| Crystal | Space group | Case | Method | Remark | Result |
|---|---|---|---|---|---|
| EuScMn4P4 | P2/m | +2.4% uniaxial strain along [010], other dimensions held | SevenNet-0 (machine-learned potential) | - | energy difference ΔE with respect to the unstrained lattice 4.226 meV atom⁻¹; tension-positive uniaxial stress 3.556 GPa |
| LiCrAsI | P3m1 | - | PBE | - | volume per atom 21.8 Å3/atom |
| GeSnO4 | P63mc | on the lattice of GeTiO4 | r²SCAN | doubtful | mh* (harmonic average over directions) 2.969 m_0 |
| In3SbP2 | #119 | - | PBE | - | lattice constant a 4.396 Å; lattice parameter c 18.40 Å; density 4.933 g/cm^3; mean nearest-neighbour (NN) spacing 2.651 Å; minimum first-shell coordination distance d_min of P 2.617 Å; longest P bond length in the first coordination shell 2.620 Å |
| ThCr2Si2-type LuIr2Si2 | I4/mmm | - | CHGNet 0.3.0 (machine-learned potential) | - | volume per atom 16.3 Å3/atom |
| ZnSnS2 | #74 | - | optB88-vdW | - | volume per atom 24.9 Å3/atom |
| Si5C3 | #215 | - | PBEsol | - | lattice constant a 4.639 Å; density 2.935 g/cm^3; mean nearest-neighbour (NN) spacing 1.986 Å |
| RuPdNi2Ge4 | #6 | - | LDA | - | calculated energy gap 0.00 eV |
| Pb2BiNbO6 | #25 | - | PBE | - | calculated energy gap 1.39 eV |
| MnAg3 | #65 | - | PET-OMat-S (machine-learned potential) | not the ground state; without LO-TO splitting | maximum zone-center phonon frequency (no LO-TO splitting) 177 cm-1 |
| SnPb | #225 | - | PBEsol | - | formation enthalpy 0.12 eV/atom |
| SnSi2O6 | #5 | - | PBEsol+D3 | - | volume per atom 12.9 Å3/atom |